Task: estimate the ωB97M-V/SMD//B3LYP-D4 result for the third transition state in the aqueous oxidation of the Ge-Si bond of Ge(OH)-Si at a corner of a ten-atom cage cut from silicon and capped with H, as on a (111) face, with Si elsewhere (a cluster model of SiGe) by H2O2 (3 further explicit waters, etchant at 1 mol/L, multistep oxidation; at this point: Ge-O forms, O-O breaks and 2 H transfers).
Answer: Wiberg bond index of the Ge–Si bond to the leaving group 0.25, net atomic charge of the germanium centre from intrinsic atomic orbitals 0.10 e, intrinsic atomic orbital (IAO) charge of the departing silicon 0.76 e and Ge-O Wiberg bond order (forming bond) 0.17